First-principles data

Calculations on a shorted capacitor of tetragonal (P4mm) BaTiO3 (001) between TiN(001) electrodes (16 cation planes thick, ending in TiO2 below and BaO above, rock-salt TiN strained to fit the film, abrupt single-domain model, polarized away from the top interface, planes counted from the interface that the polarization points away from) with r²SCAN+rVV10 (remark: not checked against measurements; the electrode is strained by up to 6.1%) yield an out-of-plane component of the cation–anion relative polar displacement for cation layer 1 of 0.61 angstrom, an out-of-plane component of the cation–anion relative polar displacement for cation layer 2 of 0.27 angstrom, an out-of-plane component of the cation–anion relative polar displacement for cation layer 3 of 0.23 angstrom, an out-of-plane component of the cation–anion relative polar displacement for cation layer 4 of 0.20 angstrom, an out-of-plane component of the cation–anion relative polar displacement for cation layer 5 of 0.16 angstrom and an out-of-plane component of the cation–anion relative polar displacement for cation layer 6 of 0.17 angstrom.

Calculations on a shorted capacitor of tetragonal (P4mm) BaTiO3 (001) between Co-ended CoAl(001) electrodes (16 cation planes thick, ending in TiO2 below and BaO above, CsCl-type CoAl strained to fit the film, abrupt single-domain model, polarized toward the top interface, planes counted from the interface that the polarization points away from) with r²SCAN+rVV10 (remark: not checked against measurements) yield an out-of-plane component of the cation–anion relative polar displacement for cation layer 1 of 0.08 angstrom, an out-of-plane component of the cation–anion relative polar displacement for cation layer 2 of 0.07 angstrom, an out-of-plane component of the cation–anion relative polar displacement for cation layer 3 of 0.10 angstrom, an out-of-plane component of the cation–anion relative polar displacement for cation layer 4 of 0.08 angstrom, an out-of-plane component of the cation–anion relative polar displacement for cation layer 5 of 0.10 angstrom and an out-of-plane component of the cation–anion relative polar displacement for cation layer 6 of 0.08 angstrom.